Calculated properties

Q: What does r2SCAN give for NiHfS₂ (nickel hafnium sulfide) (space group P6₃mc, no. 186) (temperature: 600, doping: 21)?
A: The two-signed S(600 K) is 0 μV K⁻¹.

Q: What does r2SCAN+rVV10 give for K₂LiScH₆ (potassium lithium scandium hydride) (space group Fm3̄m, no. 225)?
A: The density is 1.65 g/cc, the formation energy with respect to competing phases is 63 meV atom⁻¹ and the crystal binding energy relative to isolated atoms is 2.58 eV atom⁻¹.